DFT results

When rutile NbO₂ is calculated with PBE+rVV10L, the calculated bandgap is 0.0 eV. Measurements on NbO2 (I41/a) find a band gap of 0.88 eV.
We ran GGA-PBE on tau-MnAl [P4/mmm] and found that its E_f is -0.3 eV per atom. When MnAl (phase not stated) is measured, the formation enthalpy is -43.4 kJ/mol.
When hexagonal AuK₅PAs [No. 186] is calculated with DFT-LDA, the V/N is 31 Å³ per atom.
When monoclinic W₃HfSi₃Ge [No. 6] is calculated with MACE-MPA-0 (machine-learned potential), the arithmetic mean of the Voigt and Reuss shear moduli is 67.23 GPa, the Young's modulus (Voigt–Reuss–Hill average) is 181.3 GPa, the isotropic Poisson ratio (VRH) is 0.348, the longitudinal wave velocity of the polycrystalline aggregate is 4.885 km/s, the polycrystalline transverse sound velocity is 2.358 km/s and the Debye characteristic temperature from elastic data is 318.4 K.